BaSrHf₂O₆ [P4/mmm] (+1% uniaxial strain along [010]) was studied in SevenNet-0 (machine-learned potential), where its average volume per atom equals 14.6 Å3/atom.

Within r2SCAN meta-GGA, PbSiC₂ [P6̄m2] (remark: doubtful: it includes the strain energy of another functional's geometry) is found to have a formation enthalpy of 1.61 eV atom⁻¹.

MoIr [Pm3̄m] was studied in r2SCAN meta-GGA, where its density ρ equals 15.62 g/cm3, its mean NN distance equals 2.710 Å, its length of lattice vector a equals 3.129 Å and its min. NN distance for Ir equals 2.710 Å.

Within PET-OMat-S (machine-learned potential), CoNiGe2 [Pmc21] is found to have an average volume per atom of 13.4 Å3/atom.

Within GGA-PBEsol, CoPtPd2Si4 [Pm] (+2% uniaxial strain along [010]) is found to have a distance from Si to its farthest first-shell neighbor of 2.662 Å and an average transverse strain of -0.795 %.

Ti₆ZnSn [P6̄m2] (+1% biaxial strain in the (11-20) plane) was studied in GGA-PBEsol, where its length of lattice vector a equals 5.749 Å, its c equals 4.717 Å, its density ρ equals 5.851 g/cm3, its mean NN distance equals 2.832 Å, its shortest center-to-vertex distance in the Ti coordination polyhedron equals 2.826 Å and its distance from Ti to its farthest first-shell neighbor equals 2.906 Å.

A 2D sheet of Hf₂ZrTiN₄Br₄ (+1.5% biaxial strain in its plane) was studied in r2SCAN meta-GGA, where its mean NN distance equals 2.289 Å, its thickness excluding van der Waals radii equals 5.736 Å, its shortest center-to-vertex distance in the N coordination polyhedron equals 2.010 Å and its distance from N to its farthest first-shell neighbor equals 2.196 Å.

Within GGA-PBE, InGaO₃ [R3̄c] is found to have a calculated minimum direct band gap of 1.215 eV. Measurements on InGaO3 (β-Ga2O3 type, C2/m) find a band gap of 3.3 eV (approximate).

Within GGA-PBE, ordered Cd₀.₅Zn₀.₅Te [P4̄m2] (-1.6% uniaxial strain along [001]) (remark: doubtful) is found to have a mean high-frequency relative permittivity of 9.534 and a long-wavelength index of refraction (isotropic average) of 3.088.

CoPdSi4 [R-3m] was studied in SCAN, where its N(E) within ~0.4 eV of EF equals 0.215 states/eV per atom.

In₂Ga₂SSe₃ [P3m1] (-1% uniaxial strain along [11-20]) was studied in SevenNet-0+D3(BJ) (machine-learned potential), where its energy relative to the unstrained structure equals 0.468 meV per atom and its uniaxial stress (tension positive) equals -0.574 GPa.

InGa₂N₃ [Cm] (-3% uniaxial strain along [010], other dimensions held) was studied in PET-MAD-S 1.6 (machine-learned potential), where its energy relative to the unstrained structure equals 11.43 meV per atom and its uniaxial stress (tension positive) equals -9.877 GPa.